{"compound": "Ba4SrAg", "space_group": "No. 11", "method": "r²SCAN", "ρλ along the worst axis [×10⁻¹⁶ Ω m²]": 80.5, "spin polarization of the current [%]": -29}
{"compound": "LaGeSb", "space_group": "No. 63", "method": "r²SCAN+rVV10", "ρλ along the worst axis [×10⁻¹⁶ Ω m²]": 116}
{"compound": "SmCu2Sn2", "space_group": "P4/nmm", "method": "r²SCAN", "ρλ along the worst axis [×10⁻¹⁶ Ω m²]": 23.8}
{"compound": "Sc6ZnBi2", "space_group": "P-62m", "method": "r²SCAN", "ρλ along the worst axis [×10⁻¹⁶ Ω m²]": 68.4, "spin polarization of the current [%]": 62}
{"compound": "Ni5ZnSb", "space_group": "No. 123", "method": "r²SCAN", "ρλ along the worst axis [×10⁻¹⁶ Ω m²]": 22.9}
{"compound": "Co13Pt3", "space_group": "No. 187", "method": "r²SCAN", "ρλ along the worst axis [×10⁻¹⁶ Ω m²]": 10.5, "spin polarization of the current [%]": 75}
{"compound": "ScZrCoRu", "space_group": "No. 99", "method": "r²SCAN", "ρλ along the worst axis [×10⁻¹⁶ Ω m²]": 17.4, "spin polarization of the current [%]": -4}
{"compound": "HfNb3Ga2C2", "space_group": "P3m1", "method": "r²SCAN", "ρλ along the worst axis [×10⁻¹⁶ Ω m²]": 28.1}
{"compound": "BaLaSn", "space_group": "No. 139", "method": "r²SCAN", "ρλ along the worst axis [×10⁻¹⁶ Ω m²]": 814}
{"compound": "EuAg2Al3", "space_group": "No. 191", "method": "r²SCAN", "ρλ along the worst axis [×10⁻¹⁶ Ω m²]": 19.5}
{"compound": "Sc4SiTeSe2", "space_group": "No. 10", "method": "r²SCAN", "ρλ along the worst axis [×10⁻¹⁶ Ω m²]": 33.4}
{"compound": "TiNiZn", "space_group": "No. 189", "method": "r²SCAN", "ρλ along the worst axis [×10⁻¹⁶ Ω m²]": 24.4}
{"compound": "MgPtAuIn", "space_group": "No. 99", "method": "r²SCAN", "ρλ along the worst axis [×10⁻¹⁶ Ω m²]": 10.4}
{"compound": "Ce4UO10", "space_group": "I4/m", "method": "r²SCAN+U", "ρλ along the worst axis [×10⁻¹⁶ Ω m²]": 126, "spin polarization of the current [%]": 100}
{"compound": "AgAl2", "space_group": "No. 156", "method": "r²SCAN", "ρλ along the worst axis [×10⁻¹⁶ Ω m²]": 15.5}
{"compound": "VNi2P3", "space_group": "No. 26", "method": "r²SCAN", "ρλ along the worst axis [×10⁻¹⁶ Ω m²]": 23.8}
{"compound": "BaScAs", "space_group": "No. 129", "method": "r²SCAN+rVV10", "ρλ along the worst axis [×10⁻¹⁶ Ω m²]": 45.9, "spin polarization of the current [%]": 14}
{"compound": "HfCrSi", "space_group": "No. 129", "method": "r²SCAN", "ρλ along the worst axis [×10⁻¹⁶ Ω m²]": 52.2}
{"compound": "Co2NiAl4", "space_group": "No. 166", "method": "r²SCAN", "ρλ along the worst axis [×10⁻¹⁶ Ω m²]": 47.9}
{"compound": "NiPt2Ge3", "space_group": "C2/m", "method": "r²SCAN", "ρλ along the worst axis [×10⁻¹⁶ Ω m²]": 17.7}
{"compound": "Mg3Ti3In2", "space_group": "No. 38", "method": "r²SCAN", "ρλ along the worst axis [×10⁻¹⁶ Ω m²]": 38.7, "spin polarization of the current [%]": -34}
{"compound": "Ti2NiPtAl2", "space_group": "No. 187", "method": "r²SCAN", "ρλ along the worst axis [×10⁻¹⁶ Ω m²]": 22.8}
{"compound": "TiVFeRu", "space_group": "No. 99", "method": "r²SCAN", "ρλ along the worst axis [×10⁻¹⁶ Ω m²]": 12.0, "spin polarization of the current [%]": 15}
{"compound": "ScCuAg2", "space_group": "No. 119", "method": "r²SCAN", "ρλ along the worst axis [×10⁻¹⁶ Ω m²]": 22.1}
{"compound": "Cu2MgSnSe4", "space_group": "No. 111", "method": "r²SCAN", "ρλ along the worst axis [×10⁻¹⁶ Ω m²]": 633}
{"compound": "Zr3CoIr", "space_group": "No. 12", "method": "r²SCAN", "ρλ along the worst axis [×10⁻¹⁶ Ω m²]": 22.4, "spin polarization of the current [%]": 5}
{"compound": "Hf3IrAl3Ge2", "space_group": "No. 189", "method": "r²SCAN", "ρλ along the worst axis [×10⁻¹⁶ Ω m²]": 29.1, "spin polarization of the current [%]": -11}
{"compound": "Ga", "space_group": "No. 12", "method": "r²SCAN", "ρλ along the worst axis [×10⁻¹⁶ Ω m²]": 7.81}
{"compound": "La2Pt4Al3Sn", "space_group": "No. 115", "method": "r²SCAN", "ρλ along the worst axis [×10⁻¹⁶ Ω m²]": 34.2}
{"compound": "Y8P3S4", "space_group": "C2/m", "method": "r²SCAN", "ρλ along the worst axis [×10⁻¹⁶ Ω m²]": 32.4}
{"compound": "SrNi4C2", "space_group": "No. 65", "method": "r²SCAN", "ρλ along the worst axis [×10⁻¹⁶ Ω m²]": 39.7}
{"compound": "Pt2CuIn4", "space_group": "No. 166", "method": "r²SCAN", "ρλ along the worst axis [×10⁻¹⁶ Ω m²]": 13.0}